gas-phase dissociation AlCpCl → AlCl + Cp by PBE0-D3(BJ)//ωB97X-D3(BJ) (remark: not checked against measurements) → bond dissociation energy at 0 K 1.75 eV
bare monoclinic-phase HfO<sub>2</sub> (-111) substrate, surface Hf atom (bonded to 6 O, and to F of the adsorbate; 1.2 Å below the adsorbate-free surface's top heavy atom) beside intact adsorbed SF6, coverage 0.76 per nm² by PBEsol ΔSCF on r2SCAN+rVV10 geometries (remark: its lab check passed, but had no case like this; less sure for a transition metal in a compound) → XPS chemical shift of Hf 4f7/2 from the substrate component 0.28 eV